Ag2AuY3 (space group P-3m1) | PET-OMAD-S (machine-learned potential) | cell volume per atom: 22.7 Å³ per atom